DFT results

- Li2PbTa2O7 in I4/mmm: DFT-PBE (remark: without LO-TO splitting) highest phonon wavenumber at q = 0 (without LO–TO splitting) 758 cm-1